crystal	symmetry	theory	shear modulus [GPa]	E-modulus [GPa]
NiPtSi2	P2_1/m	r²SCAN	86	225
ScAuGe	P6_3mc	r²SCAN	51	132
orthorhombic perovskite YScO3	-	r²SCAN	89	230
MoSi2-type Ti2Zn	-	r²SCAN	60	154